DFT results

[r2SCAN+rVV10] Zr3N4 (Pnma), (100)-oriented surface: surface energy = 1.89 J/m2